1. product complex of the gas-phase protolysis Rh(acac)(cod) + (CH3)3CNH2 → Rh((CH3)3CNH)(cod) + Hacac, singlet; Hacac: acetylacetone (enol), acac: acetylacetonate, cod: 1,5-cyclooctadiene: PW6B95-D3(BJ)//ωB97X-D3(BJ) (remark: not checked against measurements) ΔH(298 K) relative to separated reactants 107.5 kJ mol⁻¹
2. non-crystalline Ga-Zn oxide of metal composition Ga:Zn = 5:1, Ga atom (bonded to 4 O; 3.36 Å from the defect) at interstitial H (charge +1; as a hydroxyl; nearest metals Ga at 2.4 Å, Ga at 2.4 Å, Ga at 2.5 Å, Ga at 2.9 Å and Zn at 3.1 Å): r2SCAN (remark: such values missed their lab check; a learned potential made the glass) gallium-71 quadrupolar coupling C_Q 26.7 MHz, ηQ 0.28